First-principles data

Compound & Symmetry & Theory & Remark & Result & observed \\
\hline
GaSe & C2/m & r²SCAN and r²SCAN+rVV10 & - & clamped-ion dielectric permittivity ε(∞) 6.93; lattice contribution to the static dielectric constant 2.49; real part of the refractive index 2.63; linear birefringence 0.344; below-bandgap Fresnel reflectance 0.202; electronic polarizability α_e 7.82 Å³ per formula unit & GaSe (phase not stated): electronic permittivity = 6.55, refractive index = 2.94 (at 589 nm), size of the birefringence = 0.376 (at 10600 nm) \\
CuMn₂P₃O₁₂ & P1̄ & r²SCAN+U and PBEsol+U & - & clamped-ion dielectric permittivity ε(∞) 5.13; lattice contribution to the static dielectric constant 5.57; real part of the refractive index 2.27; linear birefringence 0.161; below-bandgap Fresnel reflectance 0.150; electronic polarizability α_e 28.8 Å³ per formula unit & - \\
TiCrO₃ & P1 & r²SCAN+U and HSE06 & - & clamped-ion dielectric permittivity ε(∞) 5.96; lattice contribution to the static dielectric constant 8.36; real part of the refractive index 2.44; linear birefringence 0.146; below-bandgap Fresnel reflectance 0.175; electronic polarizability α_e 7.62 Å³ per formula unit & - \\
TiHfS₆ & Pm & HSE06 & - & clamped-ion dielectric permittivity ε(∞) 7.48; real part of the refractive index 2.73; linear birefringence 0.665; below-bandgap Fresnel reflectance 0.216; electronic polarizability α_e 25.5 Å³ per formula unit & - \\
MgB12C2 & Imma & HSE06 & - & clamped-ion dielectric permittivity ε(∞) 7.08; real part of the refractive index 2.66; linear birefringence 0.104; below-bandgap Fresnel reflectance 0.206; electronic polarizability α_e 17.4 Å³ per formula unit & - \\
Li₅VO₉P₂ & Ibam & HSE06 & - & clamped-ion dielectric permittivity ε(∞) 2.93; real part of the refractive index 1.71; linear birefringence 0.146; below-bandgap Fresnel reflectance 0.069; electronic polarizability α_e 15.5 Å³ per formula unit & - \\
triclinic CaSi₂O₅ & - & HSE06 & - & clamped-ion dielectric permittivity ε(∞) 2.97; real part of the refractive index 1.72; linear birefringence 0.041; below-bandgap Fresnel reflectance 0.070; electronic polarizability α_e 7.80 Å³ per formula unit & - \\
RuAlSr₄O₈ & Cmmm & r²SCAN and HSE06 & - & clamped-ion dielectric permittivity ε(∞) 4.40; lattice contribution to the static dielectric constant 12.9; real part of the refractive index 2.10; linear birefringence 0.097; below-bandgap Fresnel reflectance 0.126; electronic polarizability α_e 23.4 Å³ per formula unit & - \\
Nb₃KO₈ & Cmcm & r2SCAN & - & clamped-ion dielectric permittivity ε(∞) 3.88; lattice contribution to the static dielectric constant 12.6; real part of the refractive index 1.97; linear birefringence 0.224; below-bandgap Fresnel reflectance 0.106; electronic polarizability α_e 21.2 Å³ per formula unit & - \\
AsS5F & P1 & r²SCAN and r²SCAN+rVV10 & - & clamped-ion dielectric permittivity ε(∞) 5.39; lattice contribution to the static dielectric constant 0.87; real part of the refractive index 2.32; linear birefringence 0.547; below-bandgap Fresnel reflectance 0.158; electronic polarizability α_e 22.6 Å³ per formula unit & - \\
NiPS₃ & C2/m & HSE06 & - & clamped-ion dielectric permittivity ε(∞) 6.41; real part of the refractive index 2.53; linear birefringence 0.655; below-bandgap Fresnel reflectance 0.188; electronic polarizability α_e 14.2 Å³ per formula unit & - \\
Cs3Ga2F9 & P63/mmc & HSE06 & - & clamped-ion dielectric permittivity ε(∞) 2.15; real part of the refractive index 1.47; linear birefringence 0.004; below-bandgap Fresnel reflectance 0.036; electronic polarizability α_e 16.8 Å³ per formula unit & - \\
RhNaK₂F₆ & Fm3̄m & HSE06 & - & clamped-ion dielectric permittivity ε(∞) 2.16; real part of the refractive index 1.47; linear birefringence 0.000; below-bandgap Fresnel reflectance 0.036; electronic polarizability α_e 9.63 Å³ per formula unit & - \\
YNbO₈Te₂ & Cmce & r2SCAN & has imaginary modes & clamped-ion dielectric permittivity ε(∞) 4.59; real part of the refractive index 2.14; linear birefringence 0.202; below-bandgap Fresnel reflectance 0.132; electronic polarizability α_e 21.8 Å³ per formula unit; highest polar longitudinal optical phonon frequency 826 cm^-1 & - \\
ZnK₃H₅ & I4/mcm & r2SCAN & - & clamped-ion dielectric permittivity ε(∞) 2.83; lattice contribution to the static dielectric constant 4.96; real part of the refractive index 1.68; linear birefringence 0.018; below-bandgap Fresnel reflectance 0.065; electronic polarizability α_e 14.0 Å³ per formula unit & - \\
FeGd₃O₆ & Cmc2₁ & HSE06 & - & clamped-ion dielectric permittivity ε(∞) 4.08; real part of the refractive index 2.02; linear birefringence 0.047; below-bandgap Fresnel reflectance 0.114; electronic polarizability α_e 16.8 Å³ per formula unit & - \\
SrCd2As2 & P-3m1 & r²SCAN and r²SCAN+rVV10 & - & clamped-ion dielectric permittivity ε(∞) 11.3; lattice contribution to the static dielectric constant 7.97; real part of the refractive index 3.36; linear birefringence 0.229; below-bandgap Fresnel reflectance 0.293; electronic polarizability α_e 23.5 Å³ per formula unit & - \\
KSmP2S6 & P21 & HSE06 & - & clamped-ion dielectric permittivity ε(∞) 4.52; real part of the refractive index 2.13; linear birefringence 0.080; below-bandgap Fresnel reflectance 0.130; electronic polarizability α_e 31.5 Å³ per formula unit & - \\
NbSe₂Cl₂ & P1̄ & r²SCAN and r²SCAN+rVV10 & - & clamped-ion dielectric permittivity ε(∞) 5.67; lattice contribution to the static dielectric constant 1.35; real part of the refractive index 2.38; linear birefringence 0.391; below-bandgap Fresnel reflectance 0.167; electronic polarizability α_e 17.3 Å³ per formula unit & - \\
monoclinic Na₂B₁₂H₁₂ & - & HSE06 & - & clamped-ion dielectric permittivity ε(∞) 2.66; real part of the refractive index 1.63; linear birefringence 0.033; below-bandgap Fresnel reflectance 0.058; electronic polarizability α_e 21.8 Å³ per formula unit & - \\
CrAg₆SiO₈ & I4₁/amd & HSE06 & - & clamped-ion dielectric permittivity ε(∞) 4.88; real part of the refractive index 2.21; linear birefringence 0.052; below-bandgap Fresnel reflectance 0.142; electronic polarizability α_e 29.6 Å³ per formula unit & - \\
VNaSi₂O₆ pyroxene & - & r²SCAN+U and HSE06 & - & clamped-ion dielectric permittivity ε(∞) 3.07; lattice contribution to the static dielectric constant 4.75; real part of the refractive index 1.75; linear birefringence 0.054; below-bandgap Fresnel reflectance 0.075; electronic polarizability α_e 10.4 Å³ per formula unit & - \\
Sr₄NaB₃N₆ & Im3̄m & HSE06 & - & clamped-ion dielectric permittivity ε(∞) 3.70; real part of the refractive index 1.92; linear birefringence 0.000; below-bandgap Fresnel reflectance 0.100; electronic polarizability α_e 24.2 Å³ per formula unit & - \\
PbCsPS₄ & Pnma & r²SCAN and r²SCAN+rVV10 & has imaginary modes & clamped-ion dielectric permittivity ε(∞) 4.94; real part of the refractive index 2.22; linear birefringence 0.319; below-bandgap Fresnel reflectance 0.144; electronic polarizability α_e 26.2 Å³ per formula unit; highest polar longitudinal optical phonon frequency 587 cm^-1 & - \\
MoCu₂Se₄ & I4̄2m & HSE06 & - & clamped-ion dielectric permittivity ε(∞) 7.39; real part of the refractive index 2.72; linear birefringence 0.334; below-bandgap Fresnel reflectance 0.214; electronic polarizability α_e 26.4 Å³ per formula unit & - \\
Pd₄SrO₈ & R3̄m & HSE06 & - & clamped-ion dielectric permittivity ε(∞) 5.59; real part of the refractive index 2.36; linear birefringence 0.999; below-bandgap Fresnel reflectance 0.165; electronic polarizability α_e 28.6 Å³ per formula unit & - \\
TiHfF₆ & R3̄m & HSE06 & - & clamped-ion dielectric permittivity ε(∞) 2.12; real part of the refractive index 1.46; linear birefringence 0.013; below-bandgap Fresnel reflectance 0.035; electronic polarizability α_e 9.12 Å³ per formula unit & - \\
Mg4MnSe5 & Cm & HSE06 & - & clamped-ion dielectric permittivity ε(∞) 4.45; real part of the refractive index 2.11; linear birefringence 0.010; below-bandgap Fresnel reflectance 0.127; electronic polarizability α_e 32.9 Å³ per formula unit & - \\
sillimanite (Al₂SiO₅) & Pnma & HSE06 & - & clamped-ion dielectric permittivity ε(∞) 2.70; real part of the refractive index 1.64; linear birefringence 0.019; below-bandgap Fresnel reflectance 0.059; electronic polarizability α_e 7.16 Å³ per formula unit & refractive index = 1.65 (sillimanite, average over directions), size of the birefringence = 0.02 (sillimanite, single crystal, at 589 nm) \\
K3TmV2O8 & P-3m1 & HSE06 & - & clamped-ion dielectric permittivity ε(∞) 3.04; real part of the refractive index 1.74; linear birefringence 0.000; below-bandgap Fresnel reflectance 0.073; electronic polarizability α_e 21.6 Å³ per formula unit & - \\
GdS2 & P21/c & HSE06 & - & clamped-ion dielectric permittivity ε(∞) 7.88; real part of the refractive index 2.81; linear birefringence 0.355; below-bandgap Fresnel reflectance 0.225; electronic polarizability α_e 10.3 Å³ per formula unit & - \\
KZn₂BO₃Cl₂ & R32 & r2SCAN & - & clamped-ion dielectric permittivity ε(∞) 2.40; lattice contribution to the static dielectric constant 2.58; real part of the refractive index 1.55; linear birefringence 0.003; below-bandgap Fresnel reflectance 0.046; electronic polarizability α_e 14.1 Å³ per formula unit & - \\